PBE+D3(BJ) predicts that a nanosheet of monoclinic ZrSnSSe₃ [Cm] (2 layers) (remark: doubtful) has an E_vac − EF of 5.86 eV.

PBE+D3 predicts that the (11-20) surface of Zn2SeTe [P3m1] (8.3 Å film) has an IP of 5.50 eV.

DFT (PBE) gives the (11-20) surface of CdHgTe2 [R3m] (9.4 Å film) an IP of 5.14 eV.

revPBE predicts that 2H-LiNbS₂(101̄0) surface [P6₃/mmc] (14.4 Å film) (remark: doubtful: it includes the strain energy of another functional's geometry) has a specific surface energy of 1.27 J/m^2.

DFT (PBEsol) gives a neutral tantalum vacancy (V_Ta) (14-fold site) in rhombohedral Zr₂Ta₃ [R3̄m] (35-atom cell) an average displacement of first-nearest-neighbor atoms away from the defect site of -0.152 Å and a maximum displacement of a host atom from its unrelaxed position of 1.409 Å.

optB88-vdW predicts that rhombohedral TiTaCAl [R3m] (remark: doubtful: it includes the strain energy of another functional's geometry) has a heat of formation of -0.64 eV/atom.

DFT (PBE) predicts that BaMnAu2 [P4/mmm] has a mean density of states in a window of roughly ±0.2 eV centred on EF of 0.652 states/eV per atom, a mean Fermi speed of 4.710 10⁵ m/s, a spin polarization near EF of -42.65 % and a maximum spin magnetic moment on a single atom of 3.982 Bohr magnetons.

DFT (PBE) gives rhombohedral Mg₂Sn₂As₃(112̄0) surface [R3m] (6.1 Å film) a specific surface energy of 0.46 J/m^2.

DFT (PBEsol) gives orthorhombic ordered Zr₀.₅Ti₀.₅Si(010) surface [Pmc2₁] (5.1 Å film) a specific surface energy of 2.50 J/m^2.

r2SCAN meta-GGA predicts that monoclinic Mg₂ZnO₃(100) surface [P2₁/m] (15.3 Å film) has an E_vac − EF of 5.23 eV.

r2SCAN meta-GGA gives fcc Ir [Fm-3m] a unit-cell edge length a of 3.854 Å. Experiment gives it a = 3.84 Å.

AM05 gives tetragonal KLiTe [P4/nmm] (under +1.5% of biaxial strain in the (001) plane) a theoretical largest energy gap near the Fermi level of 2.584 eV and a theoretical energy gap between occupied and unoccupied states of 2.584 eV.